(10-14) facet of NiCl2, reaction Ni* + 2 Cl* + 2 CH3CN(g) → Ni vacancy + NiCl2(CH3CN)2(g) at a top Ni atom (originally bonded to 5 Cl), lateral cell area of 1.44 nm² by r2SCAN+rVV10 (remark: not checked against measurements; another spin state is close in energy) → ΔE_rxn per atom removed (overall reaction) 1.64 eV
bare Ru(0001) slab, reaction HfCl4 → HfCl3* + Cl* at a full inhibitor layer of butanoic acid (bound by nPrCOOH → C4H7O2* + ½ H2; 6.3 per nm²), less one molecule per cell,, lateral cell area 1.57 nm², under 10 Pa of gas by transition-state theory on rev-vdW-DF2//r2SCAN+rVV10 (remark: not checked against measurements; from a constrained structure, not a true saddle; includes a rearrangement of the surface; the inhibitors move aside, over an unknown barrier; the top may be a constrained point on the way into the layer; with estimated vibrations) → common logarithm of the rate coefficient for the reverse process (per second) at 250 °C -9.2
amorphous In-Zn oxide (In:Zn = 1:5), Zn atom (bonded to 4 O at 1.94 to 2.03 Å), defect-free, quenched sample 2 by HSE06 on r2SCAN geometries (remark: such values missed their lab check; a learned potential made the glass) → ⁶⁷Zn NMR quadrupolar coupling parameter C_Q 20.2 MHz
rutile TiO2 with 2 Al_Ti and 1 V_O per 16-f.u. cell, lowest-energy configuration found, (100) film epitaxially strained to RuO2, space group P1, ideal rutile axes, single domain at 0 K and constant strain by LDA (remark: the same calculation in r2SCAN+rVV10 missed its lab check; the rutile cell can't hold a distortion that may lower it; the cell is polar, so this may be a frozen ferroelectric's response; undoped rutile TiO2 comes out much too soft) → average static permittivity ⟨εs⟩ 77.5, through-thickness static relative permittivity 71.1, static dielectric constant along a 70.8, static permittivity εb 69.4, static dielectric constant along c 92.1
gaseous Zr(OEt), name: ethoxozirconium by ωB97M-V//ωB97X-D3(BJ) → ground-state spin multiplicity (2S + 1) 2
2H-AlN, H_{N}, neutral charge state, relaxed off-site H, interstitial-vacancy-like configuration by PBEsol → d(H–N) for the 3rd–4th closest N atoms among the neighbours of H and of its original site 2.30 Å, longitudinal spring constant between hydrogen and its 3rd through 4th nearest nitrogen atoms among the neighbors of its relaxed and initial positions 2.5 eV/Å², hydrogen–aluminum separation for the 4th closest Al in the combined coordination environment of H and its unrelaxed site 3.27 Å, H–Al bond-stretching force constant (4th closest Al atom among the neighbours of H and of its original site) 0.0 eV/Å², hydrogen–aluminum separation for the 5th closest Al in the combined coordination environment of H and its unrelaxed site 3.28 Å, H–Al bond-stretching force constant (5th closest Al atom among the neighbours of H and of its original site) -0.2 eV/Å²
amorphous In-Ga-Zn oxide (In:Ga:Zn = 1:1:4), Zn atom (bonded to 4 O; 3.39 Å from the defect) at an O vacancy holding one H (charge +1; as H on metal; the missing O was bonded to 1 In, 1 Ga and 2 Zn; nearest metals Ga at 1.9 Å, Zn at 2.0 Å, In at 2.5 Å, Zn at 2.6 Å and Zn at 3.3 Å) by r²SCAN (remark: such values missed their lab check; a learned potential made the glass) → ⁶⁷Zn NMR quadrupolar coupling parameter C_Q 25.0 MHz, asymmetry ηQ of the quadrupole coupling tensor 0.47
Ni diffusion in bulk fcc Ag by PBEsol (remark: the same calculation in r2SCAN missed its lab check) → Arrhenius activation energy for diffusion, including any point-defect formation term 2.00 eV